First-principles data

Task: estimate the r2SCAN+rVV10 result for the reaction O-H* + Si(nPr)Cl3 → O-Si(nPr)Cl2* + HCl (first ligand exchange) on α-cristobalite SiO2(101) with 4.9 single silanols per nm² (1.63 nm² cell) (remark: not checked against measurements).
Answer: E_ads of the unreacted molecule (negative = bound) -0.61 eV, energy change on going from the separated reactants to the separated products -0.48 eV, energy of reaction from isolated reactants to isolated products, at the best site identified -0.64 eV, reaction energy excluding product desorption (separated reactants to adsorbed products) -0.98 eV and desorption energy E_des (gaseous product) 0.50 eV

Q: What does rev-vdW-DF2//r2SCAN+rVV10 give for the reaction Si2H6(g) → SiH3* + SiH3* (dissociative adsorption) at two neighbouring rebonded atoms at a step's foot (bare Si and bare Si) on otherwise hydrogen-terminated Si(001) 2x1 surface with rebonded SB-type steps (periodic surface cell, 4.73 nm²) (remark: not checked against measurements)?
A: The E_ads of the unreacted molecule (negative = bound) is -0.44 eV and the reaction energy with the separated reactants as the zero of energy, to the product is -2.74 eV.